When a Ga atom (bonded to 4 O; 2.74 Å from the defect) at an O vacancy holding two H (charge +2; as one H on metal and a hydroxyl; the missing O was bonded to 2 In, 1 Ga and 1 Zn; nearest metals Ga at 1.9 Å, Zn at 2.1 Å, In at 2.3 Å, In at 2.5 Å and Zn at 3.3 Å) in a-InGaZnO4 model prepared by cooling at 3 K/ps is calculated with HSE06 on r2SCAN geometries (remark: such values missed their lab check; a learned potential made the glass), the quadrupole coupling C_Q of ⁷¹Ga is 15.4 MHz.
We ran r2SCAN meta-GGA on a Ga atom (bonded to 4 O at 1.83 to 1.89 Å) (the 2nd highest in coupling of 3 such) in amorphous indium-gallium oxide (1:5 In:Ga) (melt-quench model no. 1, without defects) (remark: such values missed their lab check; a learned potential made the glass) and found that its quadrupole coupling C_Q of ⁷¹Ga is 9.1 MHz and its field-gradient asymmetry η is 0.82.